{"compound": "rhombohedral IrO2H", "space_group": "#166", "method": "hybrid DFT (HSE06)", "energy of formation [eV/atom]": -0.8}
{"compound": "cubic Sc3SbTe3", "space_group": "#214", "system": "H_i defect", "method": "r²SCAN+rVV10", "binding energy of one added H atom [eV]": -1.11, "volume that one added H atom takes up [Å³]": 4.1, "change of the cell's net moment with one H atom added [μB]": 0.00}
{"compound": "monoclinic Ca10CoCr9O38(O2)", "space_group": "#5", "method": "r²SCAN+U", "calculated band gap [eV]": 0.1}
{"compound": "monoclinic Ca5Si2O8F2", "space_group": "#14", "method": "DFT (r2SCAN)", "energy of formation [eV/atom]": -3.5}